Computed values

crystal & symmetry & case & method & remark & result & measured \\
\hline
YAgTe$_{2}$ (001) surface & P$\bar{4}$2$_{1}$m & - & DFT-r2SCAN & - & ionization energy 5.30 eV & - \\
ZrB12 & Fm-3m & (331) surface & r2SCAN+rVV10 & - & E$_{surf}$ 3.13 J/m2 & - \\
cristobalite-type boron arsenate & - & - & r2SCAN+rVV10 & - & mass density 3.71 g/cc; energy relative to the most stable decomposition products -44 meV atom⁻¹; E$_{coh}$ 5.28 eV/atom & density = 3.64 g/cm³ (tetragonal, 298 K) \\
MgHg4S5 & I-4m2 & - & r2SCAN+rVV10 & - & bulk modulus B 62 GPa & - \\
NaAlTe$_{3}$ (100) surface & P2$_{1}$/c & - & band alignment in G0W0 (on r2SCAN's bands) & - & G0W0 ionization potential 6.04 eV; electron affinity χ of the lowest-energy surface from G_0W_0 3.88 eV & - \\
Ba12Sr4PbTi15O48 & R3m & - & r2SCANh & - & calculated electronic band gap E$_{g}$ with SOC included 3.65 eV; mass density 5.98 g/cc; energy relative to the most stable decomposition products 10 meV atom⁻¹ & - \\
Sc$_{11}$Ga$_{20}$NbO$_{48}$ & F222 & - & DFT-r2SCAN & the magnetic order is undecided & net spin moment 0.03 Bohr magnetons per atom & - \\
ZnBe$_{3}$O$_{4}$ & I$\bar{4}$2m & interstitial S atom (S$_{i}$) & DFT-r2SCAN & - & E$_{b}$ of one added S atom -6.40 eV; volume occupied by a single inserted S atom 23.2 Å³; change in total magnetic moment of the cell on adding one S atom 0.00 μB & - \\
YCu$_{4}$Ge$_{2}$ & P4$_{2}$/mnm & - & DFT-r2SCAN & - & atomic volume 15.1 Å³/atom & - \\
CdSbP & Pna2$_{1}$ & - & r2SCAN+rVV10 & - & bulk modulus B 49 GPa & - \\
Li$_{2}$ZnSnS$_{4}$ & I$\bar{4}$ & - & DFT-r2SCAN & - & ε$_{∞}$ (r2SCAN) 4.69 & - \\
calcium chloride & Pbca & - & DFT-r2SCAN & - & modulus of rigidity (G) 18 GPa; Young modulus 46 GPa & - \\